{"formula": "otherwise H-saturated Si(111)", "case": "reaction GeCl4(g) → GeCl3* + Cl* (dissociative adsorption) at two neighbouring top atoms (bare Si and bare Si), 1.15 nm² slab cell", "xc": "r2SCAN+rVV10", "ΔE_ZPE of the intrinsic activation barrier (adsorbed state → TS) [eV]": -0.02, "ΔE_ZPE of the TS with respect to the separated reactants [eV]": -0.02, "ΔZPE_ads before reaction [eV]": 0.01, "ZPE contribution to the overall reaction energy, from the separated reactants to the product [eV]": 0.03}